With hybrid DFT (HSE06), we obtain for tetragonal GaInTi₂ in P4/mmm (on the lattice of Ti2InAl) a computed E_g of 0.00 eV. With PET-OMAD-S (machine-learned potential), we obtain for tetragonal Mo₂LaGe₂C in P4/mmm a heat of formation of -0.44 eV atom⁻¹. With HSE12, we obtain for cubic Pt₃Ta in Pm-3m a lowest optical phonon frequency at Γ (imaginary shown as negative) of 102.5 cm^-1. Calculations on orthorhombic MgIr₃ in Cmmm with vdW-DF-cx yield an average volume per atom of 14.4 Å³ per atom. Calculations on IrN2 in P21/c (+1.5% uniaxial strain along [100]) with GAM yield an energy difference ΔE with respect to the unstrained lattice of 3.422 meV per atom and a σ (uniaxial, tension positive) of 7.984 GPa. Calculations on rhombohedral HgCd₃S₂Se₂ in R3m with hybrid DFT (HSE06) yield a computed E_g of 1.13 eV. With DFT-PBEsol, we obtain for rhombohedral Hg₅SSe₃Te in R3m a Hill shear modulus of 14.02 GPa, a VRH Young's modulus of 38.46 GPa, an elastic stiffness c11 of 73.54 GPa, an elastic stiffness c12 of 40.05 GPa, an elastic stiffness c13 of 35.56 GPa and an elastic stiffness c33 of 81.01 GPa. With SevenNet-l3i5 (machine-learned potential), we obtain for tetragonal K₂RbNaOI₂ in I4mm an elastic stiffness c44 of 0.85 GPa, a Poisson's ratio ν_H in the Hill approximation of 0.380, a longitudinal acoustic velocity (polycrystalline average) of 2.466 km s⁻¹, an aggregate shear-wave velocity V_S of 1.083 km s⁻¹ and an elastic Debye temperature θ_D of 110.8 K. With hybrid DFT (HSE06), we obtain for monoclinic SrBa₃AsSbBr₂ in Pm (remark: doubtful) a hole effective mass m_h* harmonically averaged over directions of 0.724 m_0. With DFT (r2SCAN), we obtain for rhombohedral AlGa₄N₂As₃ in R3m (remark: without LO-TO splitting) a maximum zone-center phonon frequency (no LO-TO splitting) of 625 cm^-1. With HSEsol+SOC, we obtain for cubic Mo₂NbTa in F-43m a N(E) within ~0.2 eV of E_F of 0.649 states/eV per atom and an average Fermi velocity of 7.030 10⁵ m/s. With r²SCAN+D3(BJ), we obtain for Na2PtBr6 in R-3 an average volume per atom of 27.6 Å³ per atom.